Simulation summary

compound & system & method & remark & E(0/-2) − E_V, with E_V of GaAs [eV] \\
\hline
interstitial O near the interface of Al2O3 on Ga-terminated GaAs(001) & 1.0 Å into the amorphous Al2O3 from interface 2, the lower cation-terminated (001) face of GaAs against Al2O3, bonded to 1 Al + 2 Ga at charge +2, bonded to 1 Al + 2 Ga at charge -2 & r2SCAN & one site in one model; includes a wider rearrangement of the stack; the defect moves or rebonds away from this site; not converged with the cell's size; the same calculation in HSE06 missed its lab check & 0.70 \\